First-principles data

trigonal KNiRhCl₆ (space group P312) | DFT (r2SCAN) | largest spin moment on one atom: 1.566 μB